* Cd2ZnHgTe4 [Pm, No. 6]: sX-LDA (remark: doubtful: it includes the strain energy of another functional's geometry) mixing enthalpy with respect to Pmc21 CdHgTe2 and Pmc21 CdZnTe2 4.269 meV/atom
* CaLaAsS [R3m, No. 160]: DFT-HSE06 calculated bandgap energy 1.21 eV
* BaPdZn2Ga [Imm2, No. 44], P = 2 GPa: DFT-PBEsol near-Fermi-level density of states (DOS, window half-width ≈ 0.2 eV) 0.493 states/eV per atom
* Cr2InGaO6 [Pm]: DFT-HSE06 maximum site-projected spin moment 2.628 Bohr magnetons